Simulation summary

Ag$_3$Cd$_2$CuGe$_2$S$_2$Te$_6$ (#1), under 8 GPa by PET-MAD-S 1.6 (machine-learned potential) -> volume per atom 23.3 Å³ per atom
Fe$_2$NiPd$_3$Pt$_2$ (#38), ε_[010] = -4.5%, uniaxial by GGA-PBEsol (remark: doubtful) -> strain energy per atom 27.69 meV atom⁻¹